Calculated properties

At the SevenNet-l3i5 (machine-learned potential) level, Zr₃Ti₃AgIn (R3) shows a polycrystalline shear wave velocity of 1.912 km s⁻¹ and a θD from the mean sound velocity of 237.1 K. According to r2SCAN, CaMgS2O8 (P-3m1) has an electron effective mass m* of 0.71 mₑ. At the rev-vdW-DF2 level, MgCdTe2 (P4/mmm) shows a near-Fermi-level density of states (DOS, window half-width ≈ 0.2 eV) of 0.359 states/eV per atom and a mean magnitude of the group velocity on the Fermi surface of 3.938 10⁵ m/s. According to PBEsol, Pb₄Se₃S₅ (Cm) has a V/N of 26.4 Å3/atom. According to r2SCAN, YSc₂InN₄ (Pmmm) has an E_form of -1.54 eV atom⁻¹. According to r2SCAN, Nb2SbAu9 (P-3m1) (remark: doubtful: two programs disagree under PBEsol) has a mean nearest-neighbour (NN) spacing of 2.793 Å and a cell length c of 6.750 Å. At the BLYP level, RuPdP (F4̄3m) (remark: without LO-TO splitting) shows a highest Γ-point phonon frequency of 279 cm⁻¹. According to LDA, Ca4SOF4 (C2/m) has a theoretical minimum direct band gap of 4.071 eV. According to PBEsol, Rb₂K₂BeP₂ (R3m) has an electron effective mass m* of 0.29 mₑ. According to PBEsol, Ga4AlP5 (Imm2) has a longitudinal wave speed cL in a polycrystal of 6.371 km s⁻¹, a polycrystalline shear wave velocity of 3.682 km s⁻¹ and a θD from the mean sound velocity of 446.9 K. At the PBEsol level, Pd₂Ag₂Al (I4/mmm) shows a V/N of 15.1 Å3/atom. At the r²SCAN+D4 level, BaLa₂S₄ (Fd3̄m) shows a direction-averaged optical dielectric constant of 4.471, a n∞ (orientational average) of 2.114 and a ne − no of 0.000. According to HSE12s, Ta₂Nb₇ (C2/m) (-2% (100) biaxial strain) has a near-Fermi-level density of states (DOS, window half-width ≈ 0.2 eV) of 1.210 states/eV per atom, a strain energy per atom of 7.812 meV per atom and an average of the two in-plane principal stresses (tension taken as positive) of -3.142 GPa. According to optB86b-vdW, Nb2TiMo (Fm-3m) (on the lattice of Nb2WMo) has a theoretical E_gap of 0.00 eV. At the vdW-DF-C09 level, AgH₄MoNSe₄ (I4̄) shows an electron effective mass m* of 2.09 mₑ. According to AM05, WTi2Pt (P4/mmm) has a near-Fermi-level density of states (DOS, window half-width ≈ 0.2 eV) of 0.612 states/eV per atom and a mean magnitude of the group velocity on the Fermi surface of 3.984 10⁵ m/s.